- HfO2 (Pca21), F on O's site next to interstitial H, charge -1, spin 1/2, on the O site with 3 Hf at a mean 2.10 Å, about C1 symmetry, nucleus: O with 3 Hf at 2.04 to 2.14 Å and 1 H at 2.31 Å, 2.14 Å from the atom with the most spin: DFT-HSE06 (remark: this charge is never the stable one; the electron may be partly the host's own) a_iso(¹⁷O) -15.0 MHz, anisotropic ¹⁷O hyperfine coupling constant b (A∥ = a + 2b) -5.61 MHz, ¹⁷O quadrupolar coupling constant CQ 1.78 MHz, asymmetry parameter η 0.03, N↑ − N↓ in the atom's Voronoi cell 0.070 electrons, l = 0 projected spin population in the atom's PAW sphere 0.002 electrons
- corundum (Al2O3), Ru atom occupying an Al lattice site (Ru_Al), charge -2, spin 1/2, about C1 symmetry, nucleus: O with 3 Al at 1.79 to 1.95 Å and 1 Ru at 2.14 Å, 2.14 Å from the atom with the most spin, mean of 2 alike: r²SCAN on HSE06 geometries (remark: this charge is never the stable one; in a test radical the isotropic part was over 25% off the all-electron value) a_iso(¹⁷O) -6.87 MHz, anisotropic ¹⁷O hyperfine coupling constant b (A∥ = a + 2b) -1.31 MHz
- HfZrO4 (Pc), Ga on Hf's site next to Ta on Hf's site, polar orthorhombic phase, Hf and Zr in alternate (001) planes, charge +1, spin 1/2, about C1 symmetry, nucleus: O with 2 Zr at 2.04 to 2.15 Å and 1 Hf at 2.14 Å, 2.83 Å from the atom with the most spin: DFT-HSE06 (remark: a lower, rearranged state exists) a_iso(¹⁷O) -3.35 MHz, anisotropic ¹⁷O hyperfine coupling constant b (A∥ = a + 2b) -2.86 MHz, ¹⁷O quadrupolar coupling constant CQ 2.14 MHz, asymmetry parameter η 0.65, N↑ − N↓ in the atom's Voronoi cell 0.014 electrons, l = 0 projected spin population in the atom's PAW sphere 0.001 electrons
- β-Ga2O3 (C2/m), Ca on Ga's site next to Hf on Ga's site, charge +1, spin 1/2, on the Ga site with 6 O at a mean 2.00 Å and the Ga site with 6 O at a mean 2.00 Å, about C1 symmetry, nucleus: O with 3 Ga at 1.84 to 1.97 Å, 2.77 Å from the atom with the most spin: DD-PBE0 on HSE06 geometries a_iso(¹⁷O) -14.2 MHz, anisotropic ¹⁷O hyperfine coupling constant b (A∥ = a + 2b) -10.9 MHz, ¹⁷O quadrupolar coupling constant CQ 4.25 MHz, N↑ − N↓ in the atom's Voronoi cell 0.060 electrons
- monoclinic ZrO2 (P21/c), Ge on Zr's site next to Hf on Zr's site, charge -1, spin 1/2, about C1 symmetry, nucleus: O with 1 Ge at 1.84 Å and 2 Zr at 2.10 to 2.18 Å, 1.84 Å from the atom with the most spin: DD-PBE0 on HSE06 geometries (remark: this charge is never the stable one) a_iso(¹⁷O) -62.8 MHz, anisotropic ¹⁷O hyperfine coupling constant b (A∥ = a + 2b) -13.1 MHz, ¹⁷O quadrupolar coupling constant CQ -4.63 MHz, N↑ − N↓ in the atom's Voronoi cell 0.080 electrons